Calculations on a Bi-for-Te substitution (site 2 of 3) in Cd<sub>4</sub>SeTe<sub>3</sub> (Pc, No. 7) (1 in 12) with r2SCAN+rVV10 (remark: doubtful) yield a net spin magnetic moment per cell of 1 μB and a largest atomic spin magnetic moment of 0.292 μB.